| compound | space group | functional | remark | net magnetic moment μ [μB per atom] |
|---|---|---|---|---|
| tetragonal HgLi$_2$GeO$_4$ | I-42m, tetragonal | r²SCAN+rVV10 | - | 0.00 |
| trigonal Ti$_3$TeS$_5$ | P3m1, trigonal | r²SCAN+rVV10 | - | 0.00 |
| hexagonal GaRuHf | P-62m, hexagonal | DFT-PBEsol | - | 0.00 |
| monoclinic Bi$_8$Cs$_2$Se$_{13}$ | P2$_1$/m, monoclinic | r²SCAN+rVV10 | - | 0.00 |
| orthorhombic In$_4$Ni$_2$Dy$_5$ | Pbam, orthorhombic | r²SCAN+rVV10 | 4f moments left out | 0.00 |
| K2Ti4O9 | C2/m | r²SCAN+rVV10 | - | 0.00 |
| cubic Ti$_2$C | - | DFT-PBEsol | - | 0.00 |
| tetragonal HgBa$_2$ | I4/mmm, tetragonal | vdW-DF3-opt2 | - | 0.00 |
| CuZnGaSe3 | Cm | DFT (r2SCAN) | - | 0.00 |
| Sc6Mg2N | Fm-3m | DFT (r2SCAN) | - | 0.00 |
| monoclinic Ir$_2$Ac$_5$O$_{12}$ | C2/m, monoclinic | DFT (r2SCAN) | - | 0.00 |
| cubic InN | - | DFT (r2SCAN) | - | 0.00 |